According to r2SCAN-D4//PBE0-D3(BJ), the gas-phase reaction CdMe2 → CdMe + Me (remark: the same calculation in ωB97M-V missed its lab check) has a bond dissociation enthalpy at 298 K of 238.8 kJ mol⁻¹.

According to r2SCAN ΔSCF on r2SCAN+rVV10 geometries, a surface F atom (bonded to Ga; accepting an H bond from N; level with the surface's top heavy atom; one of 6 alike) of GaN(10-10), with one F on each top Ga and one H on each top N (remark: its lab check passed, but had no case like this) has a F 1s CEBE (vs. vacuum, calibrated to one measured line) of 690.48 eV.

According to rev-vdW-DF2, the RhCl3* + AlI2* → AlClI2* + RhCl2* step on the (110) surface of RhAl with mixed Al/Rh termination (remark: close to its periodic image, so may depend on the cell's size) has a Rh-Cl bond length in the transition state (breaking bond) of 2.77 angstrom, a Cl···Al distance in the TS geometry (bond making) of 3.40 angstrom, a magnitude of the imaginary frequency at the transition state in the rigid-slab approximation of 118 cm^-1, a Q_ads^TS (Bader, net) of -0.96 e and a ΔZPE‡ (forward) of 0.00 eV.

According to CCSD(T)//ωB97X-D3(BJ), the gas-phase dissociative ionization e⁻ + Zn(tBu) → Zn⁺ + tBu + 2 e⁻ (remark: not checked against measurements) has a reaction threshold energy from thermochemistry at 0 K of 9.81 eV.

At the r2SCAN on HSE06 geometries level, a P_{N} center in aluminum nitride (charge +1, spin 1/2, about C3v symmetry, nucleus: N with 4 Al at 1.85 to 1.91 Å, 3.11 Å from the atom with the most spin, mean of 3 alike) shows a quadrupolar coupling constant CQ for nitrogen-14 of -0.23 MHz and a net unpaired spin inside the atomic Voronoi polyhedron of 0.070 electrons.

According to CCSD(T)//ωB97X-D3(BJ), dissociative ionization of gaseous B(SH)2 by electron impact to give B(SH) + SH⁺ + 2 e⁻ (remark: not checked against measurements) has a reaction threshold energy from thermochemistry at 0 K of 13.63 eV.

At the HSE06 on r2SCAN geometries level, an O atom (bonded to 2 In, 1 Ga and 1 Zn at 1.86 to 2.27 Å) in amorphous InGaZnO4 quenched at 3 K/ps (defect-free quenched configuration #4) (remark: such values missed their lab check; a learned potential made the glass) shows an electric quadrupole coupling constant C_Q of the O-17 nucleus of -2.72 MHz.

At the r2SCAN-D4//PBE0-D3(BJ) level, the gas-phase reaction ZnCl(OMe) → ZnHCl + HCHO (remark: not checked against measurements) shows a heat of reaction at 298 K (ΔH, negative if exothermic) of 105.1 kJ mol⁻¹.

At the HSE06 on r2SCAN geometries level, an O atom (bonded to 1 In, 1 Ga and 2 Zn; to 1 Ga and 2 Zn without the defect; 3.41 Å from the defect) at interstitial H (charge +1; as a hydroxyl; nearest metals Zn at 2.3 Å, Zn at 2.4 Å, Ga at 2.5 Å, In at 2.9 Å and In at 2.9 Å) in amorphous phase of In-Ga-Zn-O with 2:1:3 cation stoichiometry (remark: such values missed their lab check; a learned potential made the glass) shows an electric quadrupole coupling constant C_Q of the O-17 nucleus of -2.76 MHz.

At the RPBE-D3//r2SCAN+rVV10 level, HfI4 adsorbate on a clean Cu2O(111) substrate (coverage 0.81 per nm², reacted: CuHfI4 (with Cu from the surface, on Cu and O)) (remark: not checked against measurements; the surface is metastable, as it has a lower form; other products may be lower) shows an E_ads for reactive adsorption from the gas phase (negative if exothermic) of -5.20 eV.

According to r²SCAN, Ni diffusion in fcc Cu (bulk) (remark: this method missed its lab check) has an activation enthalpy of diffusion, including any defect formation enthalpy of 2.28 eV.

According to r²SCAN, a Ga atom (neighbours O at 1.80, 1.83 and 1.84 Å; nearest metal Ga at 3.06 Å; 1.93 Å from the defect) with the most spin in its sphere at an O vacancy (charge +1; the missing O was bonded to 2 Ga and 1 Zn; nearest metals Ga at 1.8 Å, Ga at 1.9 Å, Zn at 2.1 Å, Ga at 3.2 Å and In at 3.5 Å) in amorphous phase of In-Ga-Zn-O with 10:1:1 cation stoichiometry (remark: a learned potential made the glass; it may ionize in a larger cell; this form is never the stable one in HSE06) has a s contribution to the local spin moment in the PAW sphere of 0.036 electrons, a p component of the local spin magnetization in the PAW sphere of 0.054 electrons and a d-orbital spin population in the atom's PAW sphere of 0.012 electrons.

At the PBEsol (partly with r2SCAN force constants) + T-matrix and Boltzmann transport level, Se on As's site in zinc-blende InAs (F-43m) (charge +1, no free-carrier scattering, 1e20 defects/cm³) (remark: the same calculation in r2SCAN missed its lab check on dopants that give free carriers; the defect's scattering is probably a little low; the host's gap nearly or wholly closes in this functional) shows a κL reduction at 300 K of 13 % and a defect-induced thermal resistivity at 300 K of 7.1 m K/kW.

According to ωB97M-V//ωB97X-D3(BJ), the splitting of a free CClBr3 molecule into neutral CClBr2 and Br fragments (remark: not checked against measurements) has a bond dissociation energy at 0 K of 2.21 eV.

At the r2SCAN+rVV10 level, a single Ru adatom on Mo(110) with Bi in a quarter of its top layer (remark: the adatom is metastable, as it's lower once it enters or rearranges the surface; the adatom is partly embedded, or the surface buckles under it; the added element's arrangement is assumed) shows a minimum adatom–Mo distance in the ground-state adsorption geometry of 2.37 angstrom, a vertical distance above the outermost atom of the clean surface, at the minimum-energy site of 0.65 angstrom, a net atomic charge from Bader analysis at the most stable site of -0.61 e and a magnitude of the Hirshfeld atomic spin population N↑ − N↓ of the adatom at the minimum-energy site of 0.00 μ_B.

According to DLPNO-CCSD(T)/CBS//B3LYP-D4 plus ωB97M-V/SMD solvation, the transformation of Si(NH2)(NHSiH3)3 plus H2SO4 into NH3 plus Si(NHSiH3)3(OS(O)2(OH)) under aqueous conditions (pure water as a continuum only, non-dissociated solutes at 1 mol/L) (remark: checked against only a few measurements) has a ΔG of reaction (25 °C) of -78.2 kJ mol⁻¹.

According to a mean-field microkinetic model on RPBE//rev-vdW-DF2 (worse than guessing on published processes), thermal ALD of CoSi on Co/Si-terminated CoSi(100) from Co(Me-amd)2, then Si2Cl6, then H2 (doses: 10 Pa for 2 s then 100 Pa for 10 s then 100 Pa for 10 s, with 5 s purges, Me-amd: N,N'-dimethylacetamidinate) (remark: this model missed its lab check; growth from the precursor alone may be false; the precursor already loosens a ligand as it lands; the model has no sink for the precursor's carbon, so any that stays limits growth; unlimited, CVD-like growth from an endless supply of gas, off the film's composition, with solid C favoured) has a net Co growth per cycle at 100 °C of 5.1 atoms/nm², a net Si growth per cycle at 100 °C of 0.013 atoms/nm², a net Co growth per cycle at 200 °C of 290 atoms/nm², a net Si growth per cycle at 200 °C of 0.12 atoms/nm², a net Co growth per cycle at 300 °C of 66 atoms/nm² and a net Si growth per cycle at 300 °C of 0.32 atoms/nm².

According to harmonic transition-state theory on optB88-vdW//rev-vdW-DF2, the surface reaction Al(CH3CH(CH2)CH3)3(ads) → Al(CH3CH(CH2)CH3)2(ads) + CH3CH(CH2)CH3(ads) on IrAl(110) with mixed Al/Ir termination (remark: the same calculation in rev-vdW-DF2 missed its lab check on barriers; no saddle, as the path falls straight to the products) has a log10(kf/s⁻¹) at 200 °C of 12.8, a log10(kf/s⁻¹) at 300 °C of 12.8, a log10(kf/s⁻¹) at 400 °C of 12.8, a log₁₀(k_−1/s⁻¹), reverse step, per site with θ = 1 for each reacting adsorbate, T = 300 °C of 4.3 and a log10 of the fraction of gas-phase collisions with the surface that lead to reaction at 300 °C of 0.0.

According to r2SCAN+rVV10, the antipolar Pbca polymorph of HfO2 co-substituted with aluminum (12.5% of metal sites) and germanium (6.25% of metal sites) and compensated by oxygen vacancies (3.12% of oxygen sites) (unstressed, disorder represented by a single Hf26Al4Ge2O62 quasirandom cell) has a CN_eff(O) of 3.1 and a mean O bond length of 2.063 angstrom.

At the r2SCAN ΔSCF on r2SCAN+rVV10 geometries level, an O atom (in CO; bonded to C) of reacted CO (inserted into a surface Si-N bond) on a-Si3N4 with 4.3 NH2/nm² and 4.3 NH/nm² (surface coverage 0.86 nm⁻²) (remark: not checked against measurements; one small patch, and a learned potential made the glass; the surface is metastable, as it has a lower form; other products may be lower) shows a ΔEB(O 1s) relative to C-bonded O in CO gas of -7.83 eV, an O 1s initial-state shift vs. C-bound O in CO(g) of -4.48 eV and a screening contribution to the O 1s binding energy shift with respect to O bound to C in gaseous CO of -3.35 eV.

According to B3LYP-D4/C-PCM, the second intermediate in the aqueous cleavage of the Sb-O bond of Sb(OH)2-OSb(OH)2 (a cluster model of the native oxide of a III-V compound of Sb) by acid hydrolysis with H3O⁺ (3 further explicit waters, etchant at 1 mol/L, associative path; at this point: adduct) has a Sb–O(leaving group) distance of 2.268 angstrom.

According to r2SCAN-D4//ωB97X-D3(BJ), gaseous Pd(PF3)2 (name: bis(trifluorophosphine)palladium) (remark: not checked against measurements) has an IP_vert of 9.23 eV, an AIE of 8.51 eV, an EA_v of 0.60 eV, an adiabatic electron affinity (AEA) of 0.97 eV and a vertical detachment energy of the anion of 1.23 eV.

At the HSE06 on r2SCAN+rVV10 geometries level, V_O point defect at the 180° DW on (100) in o-HfO2 (Pca2_1) (with the tetragonal pattern reversed and the polar layers in register, charge +2, defect at (0.25, 0.25, 0.25) of the non-polar parent's cell, 4-fold O site, one defect per 51 Å² of wall, wall moving with oxygen crossing the cation plane) (remark: not checked against measurements; the wall slides freely from some places; uncorrected for its images' field, which can attract the wall) shows an overall energy barrier for the domain wall to pass the defect, easier direction of 0.602 eV and an overall migration barrier of the domain wall past the defect in the harder direction of 0.610 eV.

According to CCSD(T)//PBE0-D3(BJ), the gas-phase reaction YCl2(NHMe) → YCl2 + NHMe (remark: not checked against measurements) has a bond dissociation enthalpy at 298 K of 393.2 kJ mol⁻¹.

According to PW6B95-D3(BJ)//ωB97X-D3(BJ), the homogeneous gas reaction in which MoCl4 and AlI3 swap ligands to yield MoCl3I and AlClI2 (remark: not checked against measurements) has a heat of reaction ΔH at 298 K of -18.5 kJ mol⁻¹.

According to r2SCAN+rVV10, the reaction Nb-O + H2O → Nb-OH + H-O of one molecule with one Nb-O bond in a-Nb2O5 (for one representative 2.05 Å Nb–O bond, attacked Nb coordinated by 7 O, leaving O by 2 Nb, Nb–O–Nb angle 110°) (remark: a learned potential made the glass; other bonds change too) has a zero-point energy correction to the pre-reaction complex energy (relative to the free gas and the empty glass) of 0.12 eV.

At the ωB97M(2)//PBE0-D3(BJ) level, the gas-phase reaction InMe2Cl + NH3 → InMe2(NH2) + HCl (remark: not checked against measurements) shows a heat of reaction at 298 K (ΔH, negative if exothermic) of 115.7 kJ mol⁻¹.

According to B2GP-PLYP-D3(BJ)//ωB97X-D3(BJ), gaseous Cu(OAc) (name: (acetato)copper) (remark: not checked against measurements; the double hybrid and the other functionals disagree) has an IP_vert of 9.73 eV and an AIE of 9.22 eV.

At the PBEsol on r2SCAN geometries level, Hf at an W site in a-W2N (mean of the per-site values) (remark: not checked against measurements; a learned potential made the glass; some hops don't start from their lowest state; sites were chosen for an easy hop of the host's atom) shows an activation barrier for a jump into an adjacent vacant W site of 0.83 eV.

At the GGA-PBEsol level, Si at the bcc W Σ5 (210)[001] symmetric tilt GB (one impurity atom per 0.90 nm²) (remark: only its sign in r2SCAN was checked against measurements) shows a Rice-Wang change in cleavage work per impurity atom (negative when embrittling), impurity left in place on cleavage of -0.50 eV.

At the scalar-relativistic PBE0 level, the Rb + Mo system (two neutral atoms in free space) (lowest state found, impact parameter b = 0, vs. Ecm) (remark: not checked against measurements) shows a minimum internuclear distance at a collision energy of 1000 eV of 0.646 angstrom and a minimum internuclear distance at a collision energy of 3000 eV of 0.4632 angstrom.

At the r2SCAN+rVV10 level, an adatom of H on the S face on free-standing monolayer MoSSe (Janus 2H) (remark: such values missed their lab check) shows a (+1/0) charge transition level above the VBM of 1.12 eV, a (+1/0) charge transition level below the CBM of 0.55 eV, a (+1/0) charge transition level relative to the vacuum level of -4.76 eV, a (0/-1) charge transition level above the VBM of 1.81 eV, a (0/-1) charge transition level below the CBM of -0.15 eV and a (0/-1) charge transition level relative to the vacuum level of -4.07 eV.